DFT results

At the revPBE level, scandium aluminum indium nitride (Sc3AlInN5) (space group Cmcm, no. 63) (remark: doubtful: it includes the strain energy of another functional's geometry) shows an energy of mixing from Sc3In2N5 and Sc3Al2N5 in the I4/mmm structure of 11.62 meV/atom.